Computed values

When orthorhombic Al2Ga3V3 [Pmmm] is calculated with PET-OMAD-S (machine-learned potential), the E_form is -0.21 eV atom⁻¹. When GaBSbAs [Pmm2] is calculated with PBEsol, the E_form is 0.18 eV atom⁻¹. When orthorhombic PtV3B4 [Pmmm] is calculated with PBEsol, the E_form is -0.72 eV atom⁻¹. We ran PET-OMat-S (machine-learned potential) on rhombohedral Ga3In4P5Sb2 [R3m] and found that its E_form is 0.01 eV atom⁻¹. When orthorhombic Pt6Pd2Ru [Immm] is calculated with AM05 (remark: doubtful: it includes the strain energy of another functional's geometry), the E_form is 0.03 eV atom⁻¹. When hexagonal Cu3Mg2Ge [P63/mmc] is calculated with PBEsol, the E_form is -0.23 eV atom⁻¹. We ran rev-vdW-DF2 on Sb2In2Se3Te3 [R3m] and found that its E_form is -0.29 eV atom⁻¹. When LaAl2 (Fd-3m) is measured, the formation enthalpy is -36 kcal/mol, or -0.52 eV/atom (298 K). We ran r2SCAN on cubic Laves phase LaAl2 [Fd-3m] and found that its E_form is -0.55 eV atom⁻¹. We ran mBEEF on Pb2SiGe2 [Cm] (remark: doubtful: it includes the strain energy of another functional's geometry) and found that its E_form is 0.23 eV atom⁻¹. When BaPbScTiO6 [F-43m] is calculated with MS-B86bl (remark: doubtful), the E_form is -2.47 eV atom⁻¹. When tetragonal Ni2PtFe [P4/mmm] is calculated with rSCAN, the E_form is -0.23 eV atom⁻¹. When Ru4Ag2CuNi5 [Cm] (Cm order with 44% unlike pairs) is calculated with r2SCAN, the E_form is 0.37 eV atom⁻¹. We ran MS1 on orthorhombic Ag4Be2SiGeS8 [Amm2] and found that its E_form is -0.45 eV atom⁻¹. When cubic GaPdRhMn [F-43m] is calculated with r2SCAN, the E_form is -0.64 eV atom⁻¹. When orthorhombic Y4Sb3Te [Pmm2] is calculated with PBEsol, the E_form is -1.21 eV atom⁻¹. We ran r2SCAN on Nb4WMo3 [I4/mmm] (I4/mmm order with 42% unlike pairs) and found that its E_form is -0.11 eV atom⁻¹.